Simulation summary

Calculations on CaCu5 (P6/mmm) (r2SCAN structure) with LAK + Boltzmann transport with a constant mean free path (remark: the same calculation in r2SCAN missed its lab check) yield a 295 K ordinary Hall coeff. (low field, B along a, − for electrons, + for holes) of -0.833 ×10⁻¹⁰ m³/C, an ordinary weak-field Hall coefficient at 295 K with the field along the c axis (negative for electron-like carriers) of -2.41 ×10⁻¹⁰ m³/C and a direction-averaged ordinary low-field Hall coefficient RH at 295 K (negative for electrons) of -1.36 ×10⁻¹⁰ m³/C.
Calculations on Ag2Ca (Imma) (r2SCAN structure, axes a < b < c) with PBEsol + Boltzmann transport with a constant mean free path (remark: the same calculation in r2SCAN missed its lab check) yield a 295 K ordinary Hall coeff. (low field, B along a, − for electrons, + for holes) of -6.80 ×10⁻¹⁰ m³/C, a weak-field ordinary Hall coefficient at 295 K with the magnetic field along the b axis of -2.13 ×10⁻¹⁰ m³/C, an ordinary weak-field Hall coefficient at 295 K with the field along the c axis (negative for electron-like carriers) of -2.82 ×10⁻¹⁰ m³/C and a direction-averaged ordinary low-field Hall coefficient RH at 295 K (negative for electrons) of -3.92 ×10⁻¹⁰ m³/C.
With r2SCAN + Boltzmann transport with a constant relaxation time, we obtain for CdPPt5 (P4/mmm) (r2SCAN structure) (remark: this method missed its lab check on Hall coefficients for a constant mean free path; a component's sign depends on the scattering that is assumed) a 295 K ordinary Hall coeff. (low field, B along a, − for electrons, + for holes) of 3.31 ×10⁻¹⁰ m³/C, an ordinary weak-field Hall coefficient at 295 K with the field along the c axis (negative for electron-like carriers) of -0.165 ×10⁻¹⁰ m³/C and a direction-averaged ordinary low-field Hall coefficient RH at 295 K (negative for electrons) of 2.15 ×10⁻¹⁰ m³/C.
Calculations on L12 NbRh3 with RPBE + Boltzmann transport with electron-phonon scattering (remark: the same calculation in r2SCAN missed its lab check on Hall coefficients for a constant mean free path) yield an ordinary RH at 295 K (low-field limit, negative if electron-like) of 3.75 ×10⁻¹⁰ m³/C and a Hall mobility limited by electron-phonon scattering at T = 295 K of 39 cm² V⁻¹ s⁻¹.
With LAK + Boltzmann transport with a constant relaxation time, we obtain for Ag2Sc (I4/mmm) (r2SCAN structure) (remark: the same calculation in r2SCAN missed its lab check on Hall coefficients for a constant mean free path; the mean Hall coefficient's sign depends on the scattering that is assumed) a 295 K ordinary Hall coeff. (low field, B along a, − for electrons, + for holes) of -3.12 ×10⁻¹⁰ m³/C, an ordinary weak-field Hall coefficient at 295 K with the field along the c axis (negative for electron-like carriers) of 1.33 ×10⁻¹⁰ m³/C and a direction-averaged ordinary low-field Hall coefficient RH at 295 K (negative for electrons) of -1.64 ×10⁻¹⁰ m³/C.
Calculations on Fe4LaP12 (Im-3) (r2SCAN structure) with r2SCAN + spin-orbit coupling + Boltzmann transport with a constant mean free path (remark: the same calculation in r2SCAN missed its lab check) yield an ordinary RH at 295 K (low-field limit, negative if electron-like) of 7.24 ×10⁻¹⁰ m³/C.
Calculations on CaGaGe (P63/mmc) (r2SCAN structure) with r2SCAN + spin-orbit coupling + Boltzmann transport with a constant mean free path (remark: the same calculation in r2SCAN missed its lab check; the mean Hall coefficient's sign depends on the scattering that is assumed; so anisotropic that a polycrystal's value can lie far from the mean) yield a 295 K ordinary Hall coeff. (low field, B along a, − for electrons, + for holes) of -14.1 ×10⁻¹⁰ m³/C, an ordinary weak-field Hall coefficient at 295 K with the field along the c axis (negative for electron-like carriers) of 18.8 ×10⁻¹⁰ m³/C and a direction-averaged ordinary low-field Hall coefficient RH at 295 K (negative for electrons) of -3.14 ×10⁻¹⁰ m³/C.
Calculations on C14 HfOs2 (r2SCAN structure) with LAK + Boltzmann transport with a constant mean free path (remark: the same calculation in r2SCAN missed its lab check) yield a 295 K ordinary Hall coeff. (low field, B along a, − for electrons, + for holes) of -0.255 ×10⁻¹⁰ m³/C, an ordinary weak-field Hall coefficient at 295 K with the field along the c axis (negative for electron-like carriers) of -4.67 ×10⁻¹⁰ m³/C and a direction-averaged ordinary low-field Hall coefficient RH at 295 K (negative for electrons) of -1.73 ×10⁻¹⁰ m³/C.